Simulation summary

Q: What does LDA give for a CaTiO3-based perovskite alloy with 4 Na on the Ca sublattice and 4 Ta on the Ti sublattice per 8 formula units (single SQS, zero stress, space group P1, pseudocubic axes with a ≤ b ≤ c) (remark: not checked against measurements; the perovskite cell's tilts and polarity may come from its cation order)?
A: The mean angle subtended at a shared anion by adjacent octahedral cations is 153.7 ° and the max(abs(α − 90°), abs(β − 90°), abs(γ − 90°)) is 1.2 °.

Task: estimate the r²SCAN+rVV10 result for a CaTiO3-based perovskite alloy with 1 Na on the Ca sublattice and 1 Nb on the Ti sublattice per 8 formula units (single SQS, zero stress, space group P1, pseudocubic axes with a ≤ b ≤ c) (remark: not checked against measurements; the perovskite cell's tilts and polarity may come from its cation order).
Answer: mean angle subtended at a shared anion by adjacent octahedral cations 154.0 ° and max(abs(α − 90°), abs(β − 90°), abs(γ − 90°)) 1.0 °